## GaFe4Y3O12 (I-42d)
r²SCAN+U results
me* (∥ ab): 1.9 m0
electron effective mass me* along the c direction: 1.6 m0

## VPdS2 (Ibam)
hybrid DFT (HSE06) results
theoretical band gap: 0.00 eV

## InPd2Yb2 (P4/mbm)
DFT (r2SCAN) results
per-atom electron population of the occupied In(5s) states: 1.0
DOS-weighted average of E − EF over occupied In 5s states: -5.73 eV
per-atom electron population of the occupied In(5p) states: 2.0
DOS-weighted average of E − EF over occupied In 5p states: -2.34 eV

## RbK2ZnCl5 (I4/mcm)
r²SCAN+rVV10 results
hole eff. mass (ab plane): 6.0 m0
hole effective mass along the c axis: 3.2 m0